First-principles data

| Crystal | Symmetry | Method | L* value | CIELAB a* | CIELAB b* | CIELAB chroma C* |
|---|---|---|---|---|---|---|
| CaPdAl11 | C2/m | r²SCAN | 91 | 0.00 | -1 | 1 |
| Ba₂Au₃Sb | Fmmm | r²SCAN | 71 | 5 | 3 | 6 |
| NbRhPt4 | Cmmm | r²SCAN | 84 | -1 | -1 | 2 |
| Sr₂RhCu₆Zn | C2/m | r²SCAN | 80 | 2 | 0.00 | 2 |
| YMgPdGa | F-43m | r²SCAN | 69 | 10 | -4 | 11 |
| VNiRhGa | I-4m2 | r²SCAN | 80 | -1 | -1 | 1 |
| V₁₂RhSi₃ | Pmmm | r²SCAN | 83 | 0.00 | 3 | 3 |
| WRh₈ | I4/mmm | r²SCAN | 88 | 0.00 | -1 | 1 |
| Pd₆Ga₂Al | P4₂/mnm | r²SCAN | 79 | 2 | 5 | 5 |
| Zr₄SnC₂Te | P-6m2 | r²SCAN | 74 | -1 | 4 | 4 |
| MgGa₅ | Cm | r²SCAN | 96 | 0.00 | -1 | 1 |
| HfTiNi2 | P21/m | r²SCAN | 78 | 0.00 | 2 | 2 |